## amorphous InGaZnO4 of low density (5.53 g/cm³), O atom (bonded to 4 In; 3.35 Å from the defect) at an O vacancy holding one H (charge -1; as H on metal; the missing O was bonded to 2 In and 1 Zn; nearest metals In at 2.0 Å, In at 2.1 Å, Zn at 2.7 Å, Zn at 3.5 Å and In at 3.6 Å)
r²SCAN results
remark: such values missed their lab check; a learned potential made the glass; it may ionize in a larger cell; metals trap two of the electrons, and in HSE06 such forms are almost never as stable as charge +1
oxygen-17 quadrupolar coupling C_Q: 2.60 MHz
asymmetry parameter η of the electric field gradient tensor: 0.52

## amorphous In-Ga-Zn oxide (In:Ga:Zn = 3:2:1), O atom (bonded to 3 In at 2.09 to 2.13 Å), defect-free, quenched sample 1
r²SCAN results
remark: such values missed their lab check; a learned potential made the glass
oxygen-17 quadrupolar coupling C_Q: 4.64 MHz
asymmetry parameter η of the electric field gradient tensor: 0.14